[PBE] GeSi3O8 [C2, #5], under biaxial strain of +1.5% in the (001) plane: d_max from Si to its first coordination shell = 1.648 Å, strain perpendicular to the (001) plane = -0.045 %
[GFN1-xTB (tight binding)] Ti4VN5 [R-3m, #166]: modulus of rigidity (Hill average) = 97.82 GPa, Young's modulus (Voigt–Reuss–Hill average) = 256.5 GPa, second-order elastic constant C11 = 373.3 GPa, second-order elastic constant C12 = 200.0 GPa, second-order elastic constant C13 = 142.2 GPa, second-order elastic constant C33 = 334.9 GPa